First-principles data

Within ωB97M-V//r²SCAN+rVV10 with a CCSD(T) cluster correction, the etch step (*O)2Si(OH)2 + HF(g) + HF(g) → (*O)SiF(OH)2 + *OH + HF(g) (HF breaking the Si-O back bond, with a second HF as the proton's relay) on amorphous SiO2 with an OH coverage of 4.1 nm⁻² (at a site where one Si atom starts bonded to O at 1.60, O at 1.63, O at 1.64, O at 1.64 Å, 1.45 nm² cell) (remark: r2SCAN+rVV10 missed its lab check on barriers; a higher saddle may lie on the way; one patch of a glass that a learned potential made; one site of one small amorphous model; the surface is metastable, as it has a lower form) is found to have an activation barrier (from the adsorbed state) of 1.63 eV, a transition-state energy (relative to the separated reactants) of 0.31 eV and a reverse barrier (from the adsorbed products) of 0.96 eV. The etch step (*N)2(*NH)SiCl + H2O(g) → (*N)2SiCl(OH)···*NH2 (H2O adding across the Si-N back bond (to *NH)) on (0001) face of beta-Si3N4 bearing 6.0 chlorine atoms and 6.0 NH groups per square nanometer (1.50 nm² cell) was studied in r²SCAN+rVV10 (remark: this method missed its lab check on barriers), where its activation barrier (from the adsorbed state) equals 1.65 eV and its transition-state energy (relative to the separated reactants) equals 1.48 eV. Within HSE06-D3(BJ)//r²SCAN+rVV10, the etch step (*Ge)(*GeF)2GeF + H2O(g) → (*Ge)(*GeF)GeF(OH) + *GeHF (H2O breaking the Ge-Ge chain bond) on F-terminated Ge(110) (one F per surface Ge atom) (1.36 nm² cell) (remark: r2SCAN+rVV10 missed its lab check on barriers) is found to have an activation barrier (from the adsorbed state) of 1.90 eV, a transition-state energy (relative to the separated reactants) of 1.42 eV and a reverse barrier of 0.77 eV. The reaction Na-O + H2 → Na-H + H-O of one molecule with one Na-O bond in amorphous Na2Si2O5 (at one 2.41 Å bond picked for a low transition state, with the attacked Na bonded to 4 O, and the leaving O to 1 Si and 4 Na at angles of 76°, 89°, 112° and 137° to the bond) was studied in r²SCAN on r²SCAN+rVV10 geometries (remark: barely checked against measurements; a learned potential made the glass; other bonds change too; probably about 0.2 eV too low, to judge by coupled cluster on molecules; the search is unsure in glasses with a metal; includes the molecule's move from another atom, where it may react more easily), where its activation barrier (from the molecule's lowest state beside the bond) equals 1.33 eV. The reaction H2(g) + CH3* → H* + CH4(g) (exchange with a surface group; the molecule's H atom bonds to the surface group's C atom, and the rest of the molecule stays on the surface) at a surface In atom on otherwise clean InP(111)A-2×2 (a neighbouring P bears H, 1.80 nm² cell) was studied in ωB97M-V//r²SCAN+rVV10 (remark: not checked against measurements), where its activation barrier (from the adsorbed state) equals 1.53 eV, its transition-state energy (relative to the separated reactants) equals 1.44 eV, its reverse barrier (from the adsorbed products) equals 2.08 eV and its overall barrier (largest rise from any state to a later one, desorption included) equals 1.53 eV. Within r²SCAN+rVV10, the etch step (*Si)(*SiH)2Si• + BCl3(g) → (*Si)(*SiH)2SiCl + BCl2(g) (the dangling bond taking Cl from BCl3) on H-terminated Si(110) (one H per surface Si atom) (1.25 nm² cell) (remark: this method missed its lab check on barriers; semilocal DFT tends to lower or remove radicals' barriers) is found to have an activation barrier (from the adsorbed state) of 0.93 eV, a transition-state energy (relative to the separated reactants) of 0.64 eV, a reverse barrier (from the adsorbed products) of 0.10 eV and an overall barrier (largest rise from any state to a later one, desorption included) of 1.09 eV. Within HSE06-D3(BJ)//r²SCAN+rVV10, the etch step *Ga + *NH + HF(g) + H2O(g) → *Ga-F + *NH-H + H2O(g) (HF splitting its H-F bond over Ga and NH, with H2O as the proton's relay) on GaN(10-10), with one OH on each top Ga and one H on each top N (0.99 nm² cell) (remark: not checked against measurements; a higher saddle may lie on the way; other bonds change too; the saddle may be that of another motion) is found to have an activation barrier (from the adsorbed state) of 1.07 eV, a transition-state energy (relative to the separated reactants) of -0.16 eV and a reverse barrier (from an intermediate) of 1.36 eV. Within RPBE//r²SCAN+rVV10, the reaction I* + H* → HI(g) (recombinative desorption) at neighbouring atoms of two dimers in one row (Ge-I and Sn-H) on otherwise H-passivated Ge(001)-2×1 surface (2.56 nm² cell) (remark: r2SCAN+rVV10 missed its lab check on barriers; no saddle was found) is found to have an activation barrier of 1.47 eV. The reaction SiCl3CH3(g) → SiCl2CH3* + Cl* (dissociative adsorption) at two neighbouring atoms of a step's edge (bare C and bare C) on otherwise H-covered 4H-SiC(0001) with bilayer steps (2.62 nm² cell) was studied in HSE06-D3(BJ)//r²SCAN+rVV10 (remark: r2SCAN+rVV10 missed its lab check on barriers; a spin crossing wasn't calculated; the saddle may be that of another motion), where its activation barrier (largest rise from a minimum to a saddle) equals 1.27 eV and its reverse barrier (largest rise from a minimum to a saddle) equals 2.26 eV. Within r²SCAN+rVV10, the etch step CF3I(g) → CF3 (on 1 S) + I (on 1 Zn) (CF3I breaking its C-I bond) on clean ZnS(110) in the B3 (zinc-blende) structure (1.22 nm² cell) (remark: not checked against measurements) is found to have an activation barrier (from the adsorbed state) of 1.93 eV, a transition-state energy (relative to the separated reactants) of 1.35 eV, a reverse barrier of 2.35 eV and an overall barrier (largest rise from any state to a later one) of 1.93 eV. The reaction Al(CH3)3(g) + H* → Al(CH3)2* + CH4(g) (exchange with a surface group; the molecule's C atom bonds to the surface group's H atom, and the rest of the molecule stays on the surface) at a surface N adatom on InN(0001)-(2×2):H with N adatoms (1.30 nm² cell) was studied in HSE06-D3(BJ)//r²SCAN+rVV10 (remark: not checked against measurements), where its activation barrier (from an intermediate) equals 1.86 eV, its transition-state energy (relative to the separated reactants) equals -1.00 eV and its reverse barrier (from an intermediate) equals 1.23 eV. The etch step (*C)3CH + HF(g) → (*C)3CF + H2(g) (HF replacing H) on diamond(111), with one H on each top C atom (0.88 nm² cell) was studied in HSE06-D3(BJ)//r²SCAN+rVV10 (remark: r2SCAN+rVV10 missed its lab check on barriers), where its activation barrier (from the adsorbed state) equals 3.84 eV, its transition-state energy (relative to the separated reactants) equals 3.74 eV, its reverse barrier (from the adsorbed products) equals 2.98 eV and its overall barrier (largest rise from any state to a later one, desorption included) equals 3.84 eV.